DFT results

r²SCAN run on ordered Ba0.5Sr0.25Ca0.25O in #10, shear strain of +5.4% between the [100] and [010] directions finished: average distance from each atom to its closest neighbor = 2.545 Å, shortest bond length from O to its first coordination sphere = 2.471 Å, distance from oxygen to the furthest atom in its first coordination sphere = 2.751 Å
r2SCAN+rVV10+SOC run on YPdIn in P-62m finished: mean atomic volume = 21.5 Å3/atom
HSE12 run on W3Al in #223 finished: theoretical energy band gap = 0.00 eV
GGA-PBEsol run on Nb2W5 in #166, biaxial ε_∥ = -0.5%, (0001) plane finished: near-Fermi-level density of states (DOS, window half-width ≈ 0.2 eV) = 0.402 states/eV per atom, elastic strain energy = 1.080 meV/atom, average in-plane stress (tensile positive) = -2.088 GPa
HISS run on Hf2Nb2Zn in #139 finished: near-Fermi-level density of states (DOS, window half-width ≈ 0.2 eV) = 0.843 states/eV per atom
HSEsol run on SrPdCl4 in I4/mcm finished: effective mass of electrons = 0.64 m_0
BLYP run on Nb4CN3 in P2/m finished: mean atomic volume = 11.3 Å3/atom
GGA-PBEsol run on Cu2CdSiSTe3 in Cm finished: directionally averaged hole effective mass (harmonic mean) = 0.165 m_0, Hill shear modulus = 24.29 GPa, E_Hill = 64.41 GPa, VRH Poisson's ratio = 0.326, polycrystalline longitudinal sound velocity = 4.060 km s⁻¹
GGA-PBEsol run on HfCo2Ag in P4/mmm finished: net magnetization = 0.20 μ_B/atom
GGA-PBEsol run on SrSeF6 in #12 (remark: doubtful) finished: theoretical density = 3.013 g/cm³, a = 10.32 Å, c-axis length = 5.977 Å
HSE06+BSE run on RbC in #189 finished: binding energy of the lowest Q = 0 exciton = 1.295 eV, refractive index at 589 nm including excitonic effects = 1.815
SevenNet-l3i5 (machine-learned potential) run on ScTaO4 in I-4m2 finished: formation energy from the elements = -3.18 eV/atom
r²SCAN run on Ba3SSe2 in #164, constrained to the Pb3SSe2 lattice finished: average distance from each atom to its closest neighbor = 3.042 Å, ⟨d⟩ from the Ba site to its 6 NNs = 3.055 Å
PET-OMat-S (machine-learned potential) run on V3B4 in Immm (remark: without LO-TO splitting) finished: highest optical phonon frequency at Γ = 884 cm⁻¹
LDA run on NiTe2 in Pnnm (remark: without LO-TO splitting) finished: highest optical phonon frequency at Γ = 207 cm⁻¹
GGA-PBEsol run on Nb6NiAu in #200 finished: near-Fermi-level density of states (DOS, window half-width ≈ 0.2 eV) = 1.300 states/eV per atom, Hill shear modulus = 83.22 GPa, E_Hill = 219.1 GPa, elastic stiffness c11 = 374.5 GPa, elastic stiffness c12 = 111.3 GPa, elastic stiffness c44 = 60.72 GPa
SCAN run on Ba2TlVO6 in #225 (remark: doubtful) finished: directionally averaged hole effective mass (harmonic mean) = 1.496 m_0
PET-OMAD-S (machine-learned potential) run on La3YS6 in #156, biaxial ε_∥ = -1.5%, (11-20) plane finished: mean atomic volume = 24.9 Å3/atom
GGA-PBEsol run on AgSbSe2 in Pnma (remark: doubtful) finished: mean electronic dielectric constant ε_∞ = 15.58, polarization-averaged long-wavelength refractive index = 3.947
rev-vdW-DF2 run on ordered Sn0.5Ge0.5S2 in #4 finished: directionally averaged hole effective mass (harmonic mean) = 1.222 m_0, mixing energy relative to SnS2 and GeS2 in the P21 structure = -17.10 meV/atom
MACE-MPA-0 (machine-learned potential) run on ordered BaMgSi0.5Ge0.5 in #26 finished: mean atomic volume = 28.6 Å3/atom
GGA-PBEsol run on BaPbSe2 in #166 finished: bulk modulus = 47 GPa
GGA-PBEsol run on La2CaAl in #99 (remark: doubtful) finished: near-Fermi-level density of states (DOS, window half-width ≈ 0.2 eV) = 1.088 states/eV per atom
GGA-PBEsol run on VRuTaO6 in P42nm finished: maximum site-projected spin moment = 0.157 μ_B